[r2SCAN meta-GGA] Na4CaP2 (space group R-3m): hole effective mass in the ab plane = 2.3 m₀, effective mass of holes in the c direction = 0.36 m₀
[r2SCAN meta-GGA] Sr3CaPt2 (space group C2/m): K0 = 28 GPa
[r2SCAN meta-GGA] MgMo2O7 (magnesium dimolybdate) (space group P21/c): C11 = 119 GPa, C12 = 45.9 GPa, C13 = 6.2 GPa, C22 = 88.8 GPa, C23 = 6.0 GPa, C33 = 33.1 GPa
[r2SCAN meta-GGA] LaCo2Ga2B (space group P4/mmm): Im ε_inter at ħω = 3 eV = 12, Im ε_inter at ħω = 5 eV = 9.1
[r2SCAN meta-GGA] TiTaMo (space group C2/m): nearest-neighbour Mo–Mo distance = 2.69 Å, NN Ti–Mo separation = 2.70 Å, NN Ta–Mo separation = 2.73 Å
[r2SCAN shifted to the HSE06 gap] RbIrSbO6 (space group P312): ordinary-ray index of refraction at a wavelength of 589 nm = 2.80, real part of the refractive index for E ∥ c at 589 nm = 2.08
[r2SCAN+rVV10] C28H28CdCl2N8 (space group P-1): C44 = 2.0 GPa, C55 = 10.2 GPa, C66 = 6.9 GPa, C14 = -2.7 GPa, C15 = -0.3 GPa, C16 = -5.5 GPa
[r2SCAN+U] LaYCr2O8 (space group I-4m2): electron mass m* in the basal (ab) plane = 24 m₀, effective electron mass in the c direction = 2.0 m₀